Computed values

Task: estimate the CCSD(T)//PBE0-D3(BJ) result for the gas-phase reaction AlMe2(dmae) → AlMe2 + dmae (dmae: 2-dimethylaminoethoxo) (remark: not checked against measurements).
Answer: bond dissociation enthalpy at 298 K 589.4 kJ mol⁻¹